Pd9ZnBi2 (space group No. 123)
functional: r2SCAN
zinc electric field gradient (Vzz): 0.69 ×10²¹ V/m²
Zn quadrupolar asymmetry parameter ηQ: 0.00
unsigned quadrupole coupling constant (QCC) of Zn: 2.05 MHz
highest Zn NQR frequency: 0.615 MHz
bismuth electric field gradient (Vzz): 3.35 ×10²¹ V/m²
Bi quadrupolar asymmetry parameter ηQ: 0.00

Sc5AgGa2 (space group No. 140)
functional: r2SCAN
silver electric field gradient (Vzz): -3.53 ×10²¹ V/m²
Ag quadrupolar asymmetry parameter ηQ: 0.00
gallium electric field gradient (Vzz): 3.93 ×10²¹ V/m²
Ga quadrupolar asymmetry parameter ηQ: 0.80
unsigned quadrupole coupling constant (QCC) of Ga: 16.3 MHz
highest Ga NQR frequency: 8.95 MHz

YIn4 (space group No. 74)
functional: r2SCAN
yttrium electric field gradient (Vzz): 1.83 ×10²¹ V/m²
Y quadrupolar asymmetry parameter ηQ: 0.60

AgSbSe2 (space group R-3m)
functional: r2SCAN
selenium electric field gradient (Vzz): 0.35 ×10²¹ V/m²
Se quadrupolar asymmetry parameter ηQ: 0.00

Cs3Pb2SnCl9 (space group P-3m1)
functional: r2SCAN+rVV10
lead electric field gradient (Vzz): -0.066 ×10²¹ V/m²
Pb quadrupolar asymmetry parameter ηQ: 0.00
tin electric field gradient (Vzz): 0.074 ×10²¹ V/m²
Sn quadrupolar asymmetry parameter ηQ: 0.00

Eu(CH3ON)2(HCO2)3 (space group C2)
functional: r2SCAN
nitrogen electric field gradient (Vzz): -5.34 ×10²¹ V/m²
N quadrupolar asymmetry parameter ηQ: 0.25
unsigned quadrupole coupling constant (QCC) of N: 2.64 MHz
highest N NQR frequency: 2.15 MHz

Sc4BBi2 (space group No. 139)
functional: r2SCAN
boron electric field gradient (Vzz): -0.05 ×10²¹ V/m²
B quadrupolar asymmetry parameter ηQ: 0.00
unsigned quadrupole coupling constant (QCC) of B: 0.052 MHz
highest B NQR frequency: 0.026 MHz
bismuth electric field gradient (Vzz): -16.2 ×10²¹ V/m²
Bi quadrupolar asymmetry parameter ηQ: 0.00

CsSbO2 (space group No. 15)
functional: r2SCAN
cesium electric field gradient (Vzz): -7.78 ×10²¹ V/m²
Cs quadrupolar asymmetry parameter ηQ: 0.64
unsigned quadrupole coupling constant (QCC) of Cs: 0.645 MHz
highest Cs NQR frequency: 0.132 MHz
antimony electric field gradient (Vzz): -37.6 ×10²¹ V/m²
Sb quadrupolar asymmetry parameter ηQ: 0.57